Simulation summary

Formula  Space group  System  Functional  Remark  Energy relative to the Pm ordering with 48% unlike pairs [meV atom⁻¹]
monoclinic K3NaAg2SbBi  Pm  52% unlike-species pairs, Pm ordering  r²SCAN  doubtful: a label or description may not fit the structure that was computed  1.686